Calculations on the barium palladium iridium fluoride Ba7PdIr8F48 in P1 with r²SCAN yield a calculated density of 6.34 g/cc and a cohesive energy of 4.39 eV/atom.
Calculations on the (10-10) facet of cesium platinum germanide Cs2PtGe3 in P-62m with r²SCAN+rVV10 yield a surface formation energy of 0.31 J/m².
With r²SCAN, we obtain for the (0001) surface of Ru2PtSn6 in P-3m1 a workfunction of 4.37 eV.
Calculations on AlSb in P42/mnm with HSE yield a theoretical VBM–CBM gap of 1.34 eV. Experimentally, AlSb (zincblende, F-43m) has a band gap of 1.6 eV (0 K).
Calculations on the magnesium iron oxide MgFeO2 in Pmmn with r²SCAN+U yield a total magnetic moment per atom of 0.00 μB per atom.
Calculations on NbRuSi2 in Pnma with r²SCAN yield a lowest antisite pair formation energy of 2.34 eV.
Calculations on Zn2Ga2SbAsTe2 in Pm with r²SCAN+rVV10 yield a formation energy per atom of -0.39 eV/atom.
Calculations on the (111) facet of lutetium hafnium oxide Lu8Hf6O23 in P1 with r²SCAN (remark: may be polar) yield a surface formation energy of 1.05 J/m².
With r²SCAN+rVV10, we obtain for the thallium thulium hafnium selenide TlTmHfSe4 in P-1 a formation energy per atom of -1.55 eV/atom.
With r²SCAN, we obtain for Ni8PdPt3Ir4O32 in P2 a shear modulus of elasticity of 95 GPa and a modulus of elasticity in tension of 244 GPa.
Calculations on the (310) facet of tin niobium oxide SnNbO4 in Cmmm with r²SCAN+rVV10 (remark: may be polar) yield a surface formation energy of 0.79 J/m².
Calculations on the neodymium scandium bismuth antimonide NdSc4BiSb4 in I4/m (face: (0 0 1)) with r²SCAN yield a surface energy weighted by Wulff facet area fractions of 0.54 J/m², an area fraction of the dominant facet family in the Wulff shape of 63 %, a Wulff shape flatness of 1.16, an elongation ratio of the Wulff shape of 1, a Wulff crystal sphericity of 0.80 and an E_form (5 nm NP) of -0.952 eV/atom.